Calculated properties

Task: estimate the HSE03 result for the Al4GaP2Sb3 (010) surface in No. 8 (4.2 Å thick film).
Answer: ionisation energy 5.63 eV

Q: What does r2SCAN+rVV10 give for the (010) surface of Ba2Cu2HfS5 in C2/m (7.8 Å film)?
A: The ionisation energy is 4.28 eV.